DFT results

pristine Cu(111), reaction HfCp(NMe2)3 → Hf(C5H5)(NMe2)2* + NMe2* (HfCp(NMe2)3 = (cyclopentadienyl)tris(dimethylamido)hafnium) at a full inhibitor layer of octylphosphonic acid (bound by OctPO3H2 → PC8H18O3* + ½ H2; 5.4 per nm²), in-plane cell area 1.48 nm², pressure of the gas 10 Pa; transition-state theory on optB88-vdW//r2SCAN+rVV10 (remark: not checked against measurements; a structure isn't fully relaxed; a surface atom is drawn up, over an unknown barrier; from a constrained structure, not a true saddle; its electronic state is in doubt; with estimated vibrations); Arrhenius activation energy of the reaction from the adsorbed state (250 °C): 3.92 eV; log10 of the rate constant of the reaction from the adsorbed state in s⁻¹ (250 °C): -27.9; log10 of the reaction probability per collision (250 °C): -40.6
amorphous MoO3 with an OH density of 4.1 nm⁻², as a model of native Mo oxide, reaction Ru(cymene)(chd) → Ru(cymene)* + chd (Ru(cymene)(chd) = (1,3-cyclohexadiene)(p-cymene)ruthenium), in-plane cell area 1.46 nm², pressure of the gas 10 Pa; transition-state theory on r2SCAN+rVV10 (remark: this method missed its lab check on sticking probabilities; a lower path may exist; an upper limit; from a constrained structure, not a true saddle; its electronic state is in doubt; one patch of a glass that a learned potential made; with estimated vibrations); Arrhenius activation energy of the reaction from the adsorbed state (250 °C): 1.64 eV; log10 of the prefactor of the reaction from the adsorbed state in s⁻¹ (250 °C): 12.6; log10 of the rate constant of the reaction from the adsorbed state in s⁻¹ (250 °C): -3.2; log10 of the reaction probability per collision (250 °C): -4.7
a-HfO2 (6.7 OH/nm²), reaction [C8H17S]* + HfCp(NMe2)3 → NMe2* + [C8H17S]Hf(C5H5)(NMe2)2 (HfCp(NMe2)3 = (cyclopentadienyl)tris(dimethylamido)hafnium) at a full inhibitor layer of 1-octanethiol (bound by OctSH + OH* → C8H17S* + H2O; 4.2 per nm²), in-plane cell area 1.19 nm², pressure of the gas 10 Pa; transition-state theory on optB88-vdW//r2SCAN+rVV10 (remark: not checked against measurements; from a constrained structure, not a true saddle; one patch of a glass that a learned potential made; with estimated vibrations); Arrhenius activation energy of the reaction from the adsorbed state (250 °C): 4.47 eV; log10 of the rate constant of the reaction from the adsorbed state in s⁻¹ (250 °C): -34.9; log10 of the reaction probability per collision (250 °C): -45.7
a-SiO2 (4.1 OH/nm²), reaction [C8H17O3P]H* + Ru(EtCp)2 → [C8H17O3P]Ru(EtCp)* + EtCpH (Ru(EtCp)2 = bis(ethylcyclopentadienyl)ruthenium) at a full inhibitor layer of octylphosphonic acid (bound by OctPO3H2 + OH* → PC8H18O3* + H2O; 4.1 per nm²), in-plane cell area 1.45 nm², pressure of the gas 10 Pa; transition-state theory on ωB97M-V//r2SCAN+rVV10 (remark: not checked against measurements; from a constrained structure, not a true saddle; one patch of a glass that a learned potential made; the slab has a lower form; with estimated vibrations); Arrhenius activation energy of the reaction from the adsorbed state (250 °C): 5.80 eV; log10 of the rate constant of the reaction from the adsorbed state in s⁻¹ (250 °C): -44.8; log10 of the reaction probability per collision (250 °C): -57.2
bare TiC(100), reaction [C4H9S]* + Ru(tmm)(CO)3 → [C4H9S]Ru(tmm)(CO)2* + CO (Ru(tmm)(CO)3 = tricarbonyl(trimethylenemethane)ruthenium) at a full inhibitor layer of butanethiol (bound by BuSH → C4H9S* + H*; 2.5 per nm²), less one molecule per cell,, 1.21 nm² cell, gas at 10 Pa; transition-state theory on optB88-vdW//r2SCAN+rVV10 (remark: not checked against measurements; with estimated vibrations); Arrhenius activation energy of the reaction from the adsorbed state (250 °C): 1.67 eV; log10 of the rate constant of the reaction from the adsorbed state in s⁻¹ (250 °C): -3.0; log10 of the reverse rate constant in s⁻¹ (250 °C): 9.3; Arrhenius activation energy of desorption of the gaseous product (250 °C): 0.70 eV; log10 of the rate constant of desorption of the gaseous product in s⁻¹ (250 °C): 9.6; log10 of the reaction probability per collision (250 °C): -9.2
a-InGaZnO4 (6.9 OH/nm²), reaction Ru(dmbd)(CO)3 → RuC9H10O3* (in which its C bonds to the surface's O; Ru(dmbd)(CO)3 = tricarbonyl(2,3-dimethylbutadiene)ruthenium), in-plane cell area 1.16 nm², pressure of the gas 10 Pa; transition-state theory on r2SCAN+rVV10 (remark: this method missed its lab check on sticking probabilities; one patch of a glass that a learned potential made; the slab has a lower form; with estimated vibrations); Arrhenius activation energy of the reaction from the adsorbed state (250 °C): 0.92 eV; log10 of the prefactor of the reaction from the adsorbed state in s⁻¹ (250 °C): 11.7; log10 of the rate constant of the reaction from the adsorbed state in s⁻¹ (250 °C): 2.8; log10 of the reverse rate constant in s⁻¹ (250 °C): 6.4; log10 of the forward rate per site in s⁻¹, ignoring the reverse reaction (250 °C): -3.2
bare TiN(100) slab, reaction MoO2Cl2 → MoO2Cl2* (between the inhibitors) at a full inhibitor layer of butylsilane (bound by SiH3(nBu) → SiC4H11* + ½ H2; 5.6 per nm²), in-plane cell area 1.78 nm², pressure of the gas 10 Pa; transition-state theory on r2SCAN+rVV10 (remark: not checked against measurements; from a constrained structure, not a true saddle; the reference layer relaxed to a lower form; the top may be a constrained point on the way into the layer; with estimated vibrations); Arrhenius activation energy of the reaction from the adsorbed state (400 °C): 3.02 eV; log10 of the prefactor of the reaction from the adsorbed state in s⁻¹ (400 °C): 12.2; log10 of the rate constant of the reaction from the adsorbed state in s⁻¹ (400 °C): -10.5; log10 of the reverse rate constant in s⁻¹ (400 °C): -37.3; log10 of the reaction probability per collision (400 °C): -25.7
pristine Ir(111), reaction MoCl5 → MoCl4* + Cl* at a full inhibitor layer of (dimethylamino)trimethylsilane (bound by SiMe3(NMe2) → SiC5H14N* + ½ H2; 1.9 per nm²), less one molecule per cell,, in-plane cell area 1.59 nm², pressure of the gas 10 Pa; transition-state theory on optB88-vdW//r2SCAN+rVV10 (remark: not checked against measurements; with estimated vibrations); Arrhenius activation energy of the reaction from the adsorbed state (400 °C): 0.32 eV; log10 of the rate constant of the reaction from the adsorbed state in s⁻¹ (400 °C): 10.8; log10 of the reverse rate constant in s⁻¹ (400 °C): 10.0; log10 of the forward rate per site in s⁻¹, ignoring the reverse reaction (400 °C): 4.1
pristine W(110), reaction [C6H5FN]* + MoCl5 → Cl* + [C6H5FN]MoCl4* at a full inhibitor layer of FC6H4NH2 (bound by FC6H4NH2 → C6H5NF* + ½ H2; 2.7 per nm²), in-plane cell area 1.48 nm², pressure of the gas 10 Pa; transition-state theory on optB88-vdW//r2SCAN+rVV10 (remark: not checked against measurements; each molecule is taken to wait as the bound ion; from a constrained structure, not a true saddle; the adsorbed precursor is ionized, so this holds only at about one per cell; with estimated vibrations); Arrhenius activation energy of the reaction from the adsorbed state (400 °C): 1.07 eV; log10 of the rate constant of the reaction from the adsorbed state in s⁻¹ (400 °C): 3.3; log10 of the forward rate per site in s⁻¹, ignoring the reverse reaction (400 °C): 1.9
β-Si3N4(0001) with 6.0 OH and 6.0 NH per nm², carrying the product of O-H* + MoCp2H2 → O-MoH(C5H5)2* + H2, reaction MoH(C5H5)2* + H2 → MoH2(C5H5)2* + H* (with that H on an atom that held the fragment, and then MoC10H12 leaves to the gas), 1.50 nm² cell, gas at 10 Pa; transition-state theory on ωB97M-V//r2SCAN+rVV10 (remark: not checked against measurements; the slab has a lower form); Arrhenius activation energy of the reaction from the adsorbed state (250 °C): 1.53 eV; log10 of the rate constant of the reaction from the adsorbed state in s⁻¹ (250 °C): -4.3; log10 of the reverse rate constant in s⁻¹ (250 °C): -3.6; Arrhenius activation energy of desorption of the gaseous product (250 °C): 0.88 eV; log10 of the rate constant of desorption of the gaseous product in s⁻¹ (250 °C): 9.9; log10 of the reaction probability per collision (250 °C): -16.8
Cu2O(100) with 5.6 bridging OH per nm² (a model of copper's native oxide), carrying the product of O-H* + MoO2Br2 → O-MoO2Br* + HBr, reaction MoO2Br* + H2 → MoHO2* + HBr, 1.43 nm² cell, gas at 10 Pa; transition-state theory on optB88-vdW//r2SCAN+rVV10 (remark: not checked against measurements); Arrhenius activation energy of the reaction from the adsorbed state (250 °C): 1.44 eV; log10 of the rate constant of the reaction from the adsorbed state in s⁻¹ (250 °C): -3.8; log10 of the reverse rate constant in s⁻¹ (250 °C): 9.6; Arrhenius activation energy of desorption of the gaseous product (250 °C): 0.28 eV; log10 of the rate constant of desorption of the gaseous product in s⁻¹ (250 °C): 11.8; log10 of the reaction probability per collision (250 °C): -15.9
amorphous WO3 with 4.1 OH per nm² (a model of tungsten's native oxide), carrying the product of O-H* + MoOCl4 → O-MoOCl3* + HCl, reaction MoOCl3* + H2 → MoHOCl2* + HCl, 1.46 nm² cell, gas at 10 Pa; transition-state theory on r2SCAN+rVV10 (remark: not checked against measurements; one patch of a glass that a learned potential made; the precursor's own reaction is doubtful; the reference surface relaxed to a lower form); Arrhenius activation energy of the reaction from the adsorbed state (250 °C): 1.27 eV; log10 of the prefactor of the reaction from the adsorbed state in s⁻¹ (250 °C): 10.2; log10 of the rate constant of the reaction from the adsorbed state in s⁻¹ (250 °C): -1.9; log10 of the reverse rate constant in s⁻¹ (250 °C): 7.7; Arrhenius activation energy of desorption of the gaseous product (250 °C): 0.26 eV; log10 of the prefactor of desorption of the gaseous product in s⁻¹ (250 °C): 14.4
adsorbate-free (010) face of NiSi (Miller indices referred to the Pnma cell with b shortest), reaction HfCp(NMe2)3 → C11H22HfN3* + H* (by C-H scission; HfCp(NMe2)3 = (cyclopentadienyl)tris(dimethylamido)hafnium), in-plane cell area 1.13 nm², pressure of the gas 10 Pa; transition-state theory on optB88-vdW//r2SCAN+rVV10 (remark: r2SCAN+rVV10 missed its lab check on sticking probabilities; crowded by its periodic images; the slab has a lower form); Arrhenius activation energy of the reaction from the adsorbed state (250 °C): 1.27 eV; log10 of the rate constant of the reaction from the adsorbed state in s⁻¹ (250 °C): -1.2; log10 of the reverse rate constant in s⁻¹ (250 °C): 8.6; log10 of the reaction probability per collision (250 °C): -6.3
a-Al2O3 (7.2 OH/nm²), reaction O-H* + MoO2Cl2 → O-MoO2Cl* + HCl at a full inhibitor layer of (dimethylamino)dimethyl(octyl)silane (bound by SiMe2(nOct)(NMe2) + H* → SiC10H23* + C2H7N; 2.7 per nm²), in-plane cell area 1.11 nm², pressure of the gas 10 Pa; transition-state theory on r2SCAN+rVV10 (remark: not checked against measurements; an unconfirmed saddle; one patch of a glass that a learned potential made; the slab has a lower form; with estimated vibrations); Arrhenius activation energy of the reaction from the adsorbed state (400 °C): 1.18 eV; log10 of the prefactor of the reaction from the adsorbed state in s⁻¹ (400 °C): 10.7; log10 of the rate constant of the reaction from the adsorbed state in s⁻¹ (400 °C): 1.9; log10 of the reaction probability per collision (400 °C): -10.9
bare TiSi2(001) in the C54 phase, reaction C4H9S* + H2O → BuSH + OH* at a full inhibitor layer of butanethiol (bound by BuSH → C4H9S* + H*; 5.1 per nm²), in-plane cell area 1.57 nm², pressure of the gas 10 Pa; transition-state theory on rev-vdW-DF2//r2SCAN+rVV10 (remark: r2SCAN+rVV10 missed its lab check on layers' densities and losses; a higher saddle may lie on the way; the slab has a lower form); Arrhenius activation energy of the reaction from the adsorbed state (250 °C): 0.26 eV; log10 of the rate constant of the reaction from the adsorbed state in s⁻¹ (250 °C): 8.7; log10 of the reverse rate constant in s⁻¹ (250 °C): 10.5; log10 of the reaction probability per collision (250 °C): -5.8
wurtzite CoO(0001) with 5.7 bridging OH per nm² (a model of cobalt's native oxide), carrying the product of Mo(CO)6 → Mo(CO)5* + CO, reaction Mo(CO)5* + H2 → Mo(CO)4(H2)* + CO, in-plane cell area 1.40 nm², pressure of the gas 10 Pa; transition-state theory on rev-vdW-DF2//r2SCAN+rVV10 (remark: not checked against measurements; a lower path may exist; the ligand could probably leave far faster unaided; this method nearly closes the oxide's gap); Arrhenius activation energy of the reaction from the adsorbed state (250 °C): 0.49 eV; log10 of the rate constant of the reaction from the adsorbed state in s⁻¹ (250 °C): 8.0; log10 of the reverse rate constant in s⁻¹ (250 °C): 12.5; log10 of the reaction probability per collision (250 °C): -9.6